{"formula": "Ti3CrCo4Si4", "sg": "#189", "xc": "r2SCAN", "shear modulus [GPa]": 109, "modulus of elasticity [GPa]": 272}
{"formula": "Re3IrN", "sg": "P-6m2", "xc": "r2SCAN", "shear modulus [GPa]": 198, "modulus of elasticity [GPa]": 511}
{"formula": "Fe3CoAs4", "sg": "#6", "xc": "r2SCAN", "shear modulus [GPa]": 81, "modulus of elasticity [GPa]": 189}
{"formula": "Zr4Fe7Co", "sg": "#164", "xc": "r2SCAN", "shear modulus [GPa]": 76, "modulus of elasticity [GPa]": 192}
{"formula": "WBe2C2", "sg": "P63/mmc", "xc": "r2SCAN", "shear modulus [GPa]": 264, "modulus of elasticity [GPa]": 609}
{"formula": "Hg3Cd4Te6I2", "sg": "#8", "xc": "r2SCAN+rVV10", "shear modulus [GPa]": 9.5, "modulus of elasticity [GPa]": 25.5}
{"formula": "Sc2Te3", "sg": "#70", "xc": "r2SCAN+rVV10", "shear modulus [GPa]": 28, "modulus of elasticity [GPa]": 69}
{"formula": "Ag6Au2Te3S", "sg": "#155", "xc": "r2SCAN+rVV10", "shear modulus [GPa]": 14, "modulus of elasticity [GPa]": 38}
{"formula": "IrO(OH)", "sg": "#31", "xc": "r2SCAN+rVV10", "shear modulus [GPa]": 89, "modulus of elasticity [GPa]": 239}
{"formula": "CaCo3B2", "sg": "#191", "xc": "r2SCAN", "shear modulus [GPa]": 130, "modulus of elasticity [GPa]": 320}
{"formula": "FeIrO3", "sg": "#194", "xc": "r2SCAN", "shear modulus [GPa]": 74, "modulus of elasticity [GPa]": 200}
{"formula": "P4S10", "sg": "#146", "xc": "r2SCAN+D4", "shear modulus [GPa]": 4, "modulus of elasticity [GPa]": 9}